DFT results

amorphous InGaZnO4, O atom (bonded to 1 In and 2 Zn; to 2 In and 2 Zn without the defect; 3.97 Å from the defect) at an O vacancy (charge +2; the missing O was bonded to 1 Ga and 3 Zn; nearest metals Zn at 2.1 Å, Zn at 2.1 Å, Ga at 2.1 Å, Zn at 2.3 Å and Ga at 3.1 Å) by LAK on r2SCAN geometries (remark: such values missed their lab check; a learned potential made the glass) -> ¹⁷O NMR quadrupolar coupling parameter C_Q 4.85 MHz